{"formula": "zinc oxide", "case": "substitutional selenium impurity at the oxygen site, net spin 0 μB at charge +2 and 1 μB at charge +1", "xc": "DD-r2SCAN", "mass-weighted displacement ΔQ between the charge states (+2/+1) [amu^½ Å]": 9.16, "largest displacement of an atom between the charge states (+2/+1) [Å]": 0.98}
{"formula": "substitutional Ni on the S site in freestanding 1T-HfS2 monolayer", "xc": "rev-vdW-DF2", "remark": "a lower bound, as the guest's own compounds aren't counted; not checked against measurements", "formation energy when neutral (Hf-rich, with Ni from fcc Ni) [eV]": 1.28, "formation energy when neutral (S-rich, with Ni from fcc Ni) [eV]": 3.64}
{"formula": "wurtzite AlN", "sg": "P63mc", "case": "interstitial C, charge +1, Cs symmetry, local vibrational mode: the only one, mainly a stretch of N-C", "xc": "r2SCAN", "isotope shift of the harmonic wavenumber (¹³C in place of ¹²C at the defect's C) [cm-1]": -35.5, "isotope shift of the harmonic wavenumber (¹⁵N in place of ¹⁴N at an N 1.24 Å from the defect's C) [cm-1]": -28.1}
{"formula": "the reaction Ru(CH2CHCH2)2(cod)* → Ru(cyclo[CCH2CH2CHCHCH2CH2CH])(CH2CHCH2)2* + H* on Ru(0001) precovered with 1.9 CH2CHCH2 per nm²", "case": "1.59 nm² cell, cod: 1,5-cyclooctadiene", "xc": "RPBE//rev-vdW-DF2", "remark": "the barrier may be too high, as the path starts above the reactants' lowest state; the reactant is unbound in this method, so this means little", "activation barrier from the adsorbed reactant [eV]": 2.37}
{"formula": "Sn on Ga's site with added H near the interface of amorphous SiO2 on β-Ga2O3(-201)", "case": "2.6 Å into the β-Ga2O3 from interface 1", "xc": "r2SCAN", "remark": "one site in one model; its depth differs with its charge; not checked against measurements", "binding energy (positive if bound) relative to a free H atom (charge +1 before and after) [eV]": 1.41}
{"formula": "gas-phase dissociative ionization e⁻ + BH(tBu)2 → BH(tBu) + tBu⁺ + 2 e⁻", "xc": "r2SCAN-D4//ωB97X-D3(BJ)", "remark": "not checked against measurements", "thermochemical threshold energy at 0 K [eV]": 10.33}
{"formula": "OsAl", "sg": "Pm-3m", "case": "free-standing 1.17 nm diameter [100] nanowire, 24 atoms per repeat, as Al12Os12", "xc": "PBEsol + non-self-consistent spin-orbit coupling on rescaled r2SCAN geometries", "remark": "functionals differ widely on its moments; run without spin, though it may be magnetic", "density of states at the Fermi level [states/(eV atom)]": 0.770}
{"formula": "alpha-Al2O3", "sg": "R-3c", "case": "C on O's site next to Y on Al's site, charge +3, C1 symmetry", "xc": "RPBE at r2SCAN's lattice", "mean distance from C to 2 O neighbours (for the defect's C) [Å]": 1.427}
{"formula": "GaAs(110), with one OH on each top Ga and one H on each top As", "case": "recoil ejection of AsH from the surface, kick along the outward normal to the group AsH as a whole, which has 3 As-Ga bonds to the surface and whose As lies 2.08 Å below the highest atom, 1.35 nm² cell at 0 K, one trajectory after a recoil of 8.669 eV", "xc": "r2SCAN molecular dynamics", "gain in potential energy (at 11.8 fs) [eV]": 0.77, "gain in potential energy (at 23.8 fs) [eV]": 2.21, "gain in potential energy (at 35.8 fs) [eV]": 3.50, "gain in potential energy (at 51.66 fs) [eV]": 3.85, "gain in potential energy (at 69.79 fs) [eV]": 4.98, "gain in potential energy (at 93.94 fs) [eV]": 6.07}
{"formula": "intermediate of the gas-phase ligand exchange Pt(CH2CHCH2)2 + SiH3N(CH3)2 → Pt(CH2CHCH2)(N(CH3)2) + SiH3CH2CHCH2", "case": "singlet, with both the old and the new bonds", "xc": "ωB97X-D3(BJ)", "entropy at 298 K and 1 bar relative to the separated reactants [J/(mol K)]": -200.3, "total Hirshfeld charge on the first reactant's atoms [e]": 0.28}
{"formula": "beta-silicon nitride", "sg": "P63/m", "case": "carbon–vacancy defect pair (C_Si–V_N), on the N site with 3 Si neighbours at a mean 1.74 Å, net spin 0 μB at charge -1 and 1 μB at charge -2, in a metastable form at charge -1", "xc": "r2SCAN + one-dimensional multiphonon theory with HSE06 coupling", "remark": "other routes probably dominate; such values missed their lab check badly, and real capture can be far faster", "direct multiphonon capture cross-section at 300 K (hole capture at charge -2) [cm²]": 3.8e-24}
{"formula": "wurtzite GaN", "sg": "P63mc", "case": "Fe on Ga's site next to interstitial F, charge -1, spin 5/2, about Cs symmetry, nucleus: Ga with 4 N at 1.91 to 1.95 Å, 3.2 Å from the atom with the most spin, mean of 2 alike", "xc": "PBEsol on HSE06 geometries", "remark": "the isotropic part lacks core polarization", "isotropic ⁶⁹Ga hyperfine coupling a [MHz]": 7.03, "axial ⁶⁹Ga hyperfine coupling b (A∥ = a + 2b) [MHz]": 0.97}
{"formula": "a-ZrSiO4", "case": "one H2O molecule, at one cell's lowest site, centred 1.96 Å from the nearest atom of the undisturbed glass, closest contact H to O 1.60 Å, at rest", "xc": "r2SCAN+rVV10", "remark": "a learned potential made the glass; bonds of the glass change; for the intact gas, which may also react with the glass", "harmonic wavenumber of the guest with the glass held still (highest mode) [cm-1]": 3480, "harmonic wavenumber of the guest with the glass held still (2nd highest mode) [cm-1]": 2970, "harmonic wavenumber of the guest with the glass held still (3rd highest mode) [cm-1]": 1600, "harmonic wavenumber of the guest with the glass held still (4th highest mode) [cm-1]": 1030, "harmonic wavenumber of the guest with the glass held still (5th highest mode) [cm-1]": 840, "harmonic wavenumber of the guest with the glass held still (6th highest mode) [cm-1]": 670}
{"formula": "Si(100)-2×1 with the dangling bond of every dimer atom saturated by one H", "case": "etch step (*Si)2(*SiH)Si• + NF3(g) → (*Si)2(*SiH)SiF + NF2(g) (the dangling bond taking F from NF3), 1.18 nm² cell", "xc": "HSE06-D3(BJ)//r2SCAN+rVV10", "remark": "not checked against measurements", "adsorption energy before reaction (negative if bound) [eV]": -0.11, "reaction energy (from the separated reactants to the separated products) [eV]": -3.20, "reaction energy (from the separated reactants to the adsorbed products, before desorption) [eV]": -3.31, "desorption energy of the gaseous product [eV]": 0.11}
{"formula": "B-doped 3C-SiC (F-43m, 7.6×10²⁰ cm⁻³, 1.56% of Si sites substituted)", "case": "periodic array of neutral dopants, at the undoped r2SCAN lattice, no spin-orbit coupling", "xc": "HSE06 on r2SCAN geometries", "remark": "not checked against measurements", "shift of the valence band edge on doping (aligned at the host's cores) [eV]": 0.128, "spectral weight kept by the valence band edge [%]": 94, "share of the valence band edge on B [%]": 1.3, "shift of the conduction band edge on doping (aligned at the host's cores) [eV]": 0.068, "spectral weight kept by the conduction band edge [%]": 100, "share of the conduction band edge on B [%]": 0.2}
{"formula": "diffusion of the pair of substitutional Ta and a vacancy on Si sites along the (114)[1-10] symmetric tilt grain boundary in C11b WSi2", "xc": "r2SCAN", "remark": "not checked against measurements", "migration barrier (along [1-10]) [eV]": 2.88, "migration barrier (along [22-1]) [eV]": 4.85, "migration barrier in the easiest direction minus the bulk's [eV]": 1.46}
{"formula": "CH2C(O)CHCCH(ads) → CH2C(O)CHCC(ads) + H(ads) on RuAl(110) with mixed Al/Ru termination", "xc": "RPBE//rev-vdW-DF2", "remark": "not checked against measurements", "reaction energy (each species adsorbed separately) [eV]": -0.10}
{"formula": "rock salt Zn0.67Mg0.33O with Sc on 8.33% of the cation sites and compensating vacancies on 4.17% of the cation sites", "case": "stress-free, one quasi-random Zn26Mg16Sc4O48 cell", "xc": "r2SCAN", "remark": "not checked against measurements", "lattice constant a [Å]": 4.261}
{"formula": "elementary step HCOOH* → HCO* + OH* on the Ir(211) surface precovered by acetylacetonate (1.6 per nm²)", "case": "1.82 nm² cell, acac: acetylacetonate", "xc": "RPBE//rev-vdW-DF2", "remark": "the layer has a lower arrangement that the search missed; counts from the reactant's rearranged layer; the top may be too high, as its layer is in a higher form than the reactant's; the search may have missed a lower arrangement of the layer; the clean surface's cell may differ in width", "energy of the transition state less that on the clean surface, both relative to the gas [eV]": 0.34}
{"formula": "(101) face of alpha-cristobalite SiO2 carrying 4.9 hydroxyls per square nanometre as single silanols", "case": "O atom (in a molecule with no bond to the surface; bonded to C and P; one of 3 alike) of intact adsorbed PO(OMe)3, coverage 0.61 per nm²", "xc": "r2SCAN+rVV10", "bond length O-C [Å]": 1.45, "bond length O-P [Å]": 1.56, "height above the adsorbate-free surface's top heavy atom [Å]": 2.5}
{"formula": "the aqueous equilibrium [Zn(H2O)6]²⁺ + C5H7NO4²⁻ ⇌ [Zn(C5H7NO4)(H2O)3] + 3 H2O", "case": "ligand, in any protonation state: L-glutamate", "xc": "PBE0-D3(BJ)/SMD//B3LYP-D4 with no outer waters", "remark": "the same calculation in ωB97M-V/SMD missed its lab check; the method's mean absolute error on like measurements is 10.0 log units", "log10 of the binding constant at 25 °C": 18.7}
{"formula": "hexagonal molybdenum phosphide", "sg": "P-6m2", "case": "Rh in solid solution, rich limits set by the pure elements or spontaneous vacancies, ignoring other compounds", "xc": "RPBE on r2SCAN geometries", "remark": "not checked against measurements", "equilibrium activation energy of diffusion as an interstitial, from its most stable site (Mo-rich) [eV]": 5.10, "equilibrium activation energy of diffusion as an interstitial, from its most stable site (P-rich) [eV]": 6.36}
{"formula": "e + Co(OAc)3 → OAc + Co(OAc)2+ + 2e (dissociative ionization, gas phase)", "xc": "r2SCAN-D4//ωB97X-D3(BJ)", "remark": "not checked against measurements", "thermochemical threshold energy at 0 K [eV]": 10.62}
{"formula": "monoclinic hafnium oxide", "case": "magnesium–tungsten defect pair (Mg_Hf–W_Hf), charge -1, spin 1/2, about C1 symmetry, nucleus: Hf with 7 O at 2.04 to 2.24 Å, 3.48 Å from the atom with the most spin", "xc": "HSE06", "remark": "hardly checked against measurements for such a metal; the isotropic part lacks core polarization", "isotropic ¹⁷⁷Hf hyperfine coupling a [MHz]": 6.83, "axial ¹⁷⁷Hf hyperfine coupling b (A∥ = a + 2b) [MHz]": 0.24}